Simulation summary

crystal & symmetry & system & functional & remark & substitution energy E_sub [eV] \\
\hline
AlBNP & #156 & Ge atom occupying an Al lattice site (GeAl), substituted fraction x = 1/9 & SevenNet-0+D3(BJ) (machine-learned potential) & - & 1.48 \\
Ti2SSe3 & #156 & Te atom occupying a Se lattice site (TeSe) (site 2 of 3), substituted fraction x = 1/12 & PBE+D3(BJ) & - & 0.67 \\
GeSi4C5 & #82 & Sb atom occupying a Ge lattice site (SbGe), substituted fraction x = 1/4 & optB88-vdW & doubtful: it includes the strain energy of another functional's geometry & 3.02 \\
Zr3CN & #161 & S atom occupying a C lattice site (SC), substituted fraction x = 1/6 & r²SCAN & - & -1.31 \\
scandium aluminate & #155 & Si atom occupying an Al lattice site (SiAl), substituted fraction x = 1/8 & GGA-PBEsol & - & 3.21 \\
HfZrN2 & P-1 & Sc substituting for Zr, 1 in 8 & r²SCAN & - & -0.84 \\
W4S5Se3 & P3m1 & Cl substituting for S (site 4 of 5), 1 in 15 & LDA & doubtful: it includes the strain energy of another functional's geometry & 1.42 \\
β-silicon nitride & #176 & Ce atom occupying a Si lattice site (CeSi), substituted fraction x = 1/12 & GGA-PBEsol & - & 2.91 \\
NaLiTaNbO6 & #146 & Co atom occupying a Li lattice site (CoLi), substituted fraction x = 1/4 & GGA-PBE & doubtful & 4.10 \\
W2S3Se & #156 & Fe atom occupying a W lattice site (FeW) (next to 6 S), doped at 1 in 8, biaxially strained by +1% in the (0001) plane & r2SCAN+rVV10 & - & 3.01 \\
BeZn3S4 & P3m1 & Cl substituting for S (site 2 of 4), 1 in 16 & r²SCAN & doubtful: the cell, or its vacuum, may be too small for this result & 1.65 \\
SnGe15 & P3m1 & Al substituting for Ge (site 5 of 15), 1 in 45 & MACE-MPA-0 (machine-learned potential) & - & 0.22 \\